Simulation summary

crystal  symmetry  system  theory  remark  hole effective mass (harmonic mean over directions) [m_e]
BaFeSeO6  P312, No. 149  -  r2SCAN  doubtful  3.061
ordered Ga0.625Al0.375As  Amm2, No. 38  -  PBEsol  -  0.134
TlNO2  P3121  -  optB88-vdW  doubtful  4.687
SrSnP2O8  C2/m, No. 12  -  r2SCAN-L  doubtful  2.134
M'-LuTaO4  P2/c  -1.5% biaxial strain in the (010) plane  HLE17  -  2.705
beta-lithium nitride  -  -  GLLB-SC  -  1.061
CH4N2O  P-421m  at 3 GPa  vdW-DF3-opt1  -  4.359
iodide of Millon's base (Hg2NI)  -  keeping the Hg2NBr lattice  r2SCAN  -  0.563
Cs2N3I  P4/mbm, No. 127  keeping the Cs2N3Br lattice  r2SCAN  doubtful  1.556
CBrN  P4/nmm  -  OFR2  -  3.068
Pb3ZnSTe3  R3m, No. 160  keeping the Cd3ZnSTe3 lattice  LDA  doubtful: a control may not isolate what it is meant to, or may not be quite as described  0.844
CaCd2S3  C2/m  on the lattice of CaMg2S3  LDA  -  0.424